Calculated properties

1. Mo(110)/w-AlN(0001)/Mo(110) capacitor in short circuit, 8 cation planes thick, bcc Mo strained to fit the film, abrupt single-domain model, polarized from bottom to top, with one N moved from the film's outermost layer into the electrode at the top interface, one per 42 Å², neutral cell: PBEsol on r2SCAN+rVV10 geometries (remark: not checked against measurements) ΔE for N transfer (film → electrode) 2.42 eV
2. a shorted capacitor of wurtzite Al0.67Sc0.33N (0001) between Si-ended CoSi2(111) electrodes, 8 cation planes thick, ordered alloy with zigzag chains of the rarer cation, fluorite-type CoSi2 strained to fit the film, abrupt single-domain model, polarized from bottom to top, with one N moved from the film's outermost layer into the electrode at the top interface, one per 83 Å², neutral cell: PBEsol on r2SCAN+rVV10 geometries (remark: not checked against measurements; an electrode reconstructed) ΔE for N transfer (film → electrode) 4.00 eV
3. wurtzite AlN(0001) slab between two IrAl(110) contacts held at equal potential, 8 cation planes thick, CsCl-type IrAl strained to fit the film, abrupt single-domain model, polarized from bottom to top, with one N moved from the film's outermost layer into the electrode at the top interface, one per 83 Å², neutral cell: RPBE on r2SCAN+rVV10 geometries (remark: not checked against measurements; the electrode is strained by up to 5.8%) ΔE for N transfer (film → electrode) 4.56 eV
4. a shorted capacitor of wurtzite AlN (0001) between W(110) electrodes, 8 cation planes thick, bcc W strained to fit the film, abrupt single-domain model, polarized from bottom to top, with one N moved from the film's outermost layer into the electrode at the top interface, one per 42 Å², neutral cell: r2SCAN+rVV10 (remark: not checked against measurements) ΔE for N transfer (film → electrode) 3.47 eV, ΔN_e (Bader, defect to bottom electrode's own atoms) 0.01, Bader electron transfer from the defect to the top electrode atoms -0.44, Bader charge of the moved N -1.45 e, depth of the moved N past the electrode's first metal plane 0.97 Å
5. a shorted capacitor of wurtzite AlN (0001) between Al(111) electrodes, 8 cation planes thick, fcc Al strained to fit the film, abrupt single-domain model, polarized from bottom to top, with one N moved from the film's outermost layer into the electrode at the bottom interface, one per 58 Å², neutral cell: RPBE on r2SCAN+rVV10 geometries (remark: not checked against measurements; an electrode reconstructed) ΔE for N transfer (film → electrode) 1.53 eV
6. wurtzite-type Al0.67Sc0.33N(0001) capacitor with Si-terminated NiSi2(111) electrodes at zero bias, 8 cation planes thick, ordered alloy with zigzag chains of the rarer cation, fluorite-type NiSi2 strained to fit the film, abrupt single-domain model, polarized from bottom to top, with one N moved from the film's outermost layer into the electrode at the bottom interface, one per 83 Å², neutral cell: RPBE on r2SCAN+rVV10 geometries (remark: not checked against measurements; an electrode reconstructed; the defect is spread over several sites) ΔE for N transfer (film → electrode) 2.43 eV